[LAK on r2SCAN geometries] amorphous InGaZnO4 (cooled at 270 K/ps), Ga atom (bonded to 4 O at 1.79 to 1.89 Å) (the higher in coupling of 2 such), defect-free, quenched sample 2 (remark: such values missed their lab check; a learned potential made the glass; the sign means little, as η is near 1): ⁷¹Ga quadrupolar coupling constant C_Q = 23.5 MHz